First-principles data

In5AlP6 (Pm, No. 6), neutral aluminum on the indium site (site 1 of 5), 24-atom cell | HSE06@PBE | theoretical largest gap near EF 1.499 eV | theoretical energy gap between occupied and unoccupied states 1.499 eV
Sb4S3SeTe2, Pb substituting for Sb (site 3 of 4) in a sheet, 1 in 16 | PBE | theoretical largest gap near EF 0.675 eV | theoretical energy gap between occupied and unoccupied states 0.000 eV
Bi2Te3, atomically thin sheet | PBE | theoretical largest gap near EF 1.085 eV | theoretical energy gap between occupied and unoccupied states 1.085 eV
HfO2 (P42/nmc) | HSE06@PBE | theoretical largest gap near EF 6.474 eV | theoretical energy gap between occupied and unoccupied states 6.474 eV; vs lab value: HfO2 (phase not stated): band gap 5.55 eV
wurtzite CdS (P63mc), Te substituting for S, 1 in 24 | PBE+D3(BJ) | theoretical largest gap near EF 1.157 eV | theoretical energy gap between occupied and unoccupied states 1.157 eV; vs lab value: undoped CdS (wurtzite, P63mc): band gap 2.42 eV (at Γ)
MgZnO2 (R-3m), neutral O vacancy, under -3% of biaxial strain in the (0001) plane ({111} on the underlying cubic axes), 28-atom cell | RPBE | theoretical largest gap near EF 2.791 eV | theoretical energy gap between occupied and unoccupied states 2.791 eV; vs lab value: Mg0.5Zn0.5O (alloy): band gap 4.5 eV (film, metastable solid solution)
In3GaAlAs5 (Cm, No. 8) | r2SCAN | theoretical largest gap near EF 0.319 eV | theoretical energy gap between occupied and unoccupied states 0.319 eV
Mg2CdZnO4 (R3m), Bi substituting for Cd, 1 in 4 | r2SCAN | theoretical largest gap near EF 1.944 eV | theoretical energy gap between occupied and unoccupied states 0.000 eV
BaSrTiSnO6 (I-4, No. 82), indium-on-titanium substitution, 1 in 4 | PW91 | theoretical largest gap near EF 2.977 eV | theoretical energy gap between occupied and unoccupied states 0.000 eV
MgZn2S3 (P3m1), neutral S vacancy (next to 4 Zn), 24-atom cell | PBE0 | theoretical largest gap near EF 3.052 eV | theoretical energy gap between occupied and unoccupied states 3.052 eV
InGaAl2N4 (P-42m, No. 111) | LDA | theoretical largest gap near EF 1.806 eV | theoretical energy gap between occupied and unoccupied states 1.806 eV
Zn3SSeTe (P3m1, No. 156), phosphorus-on-selenium substitution, 1 in 4 | PBE | theoretical largest gap near EF 0.685 eV | theoretical energy gap between occupied and unoccupied states 0.000 eV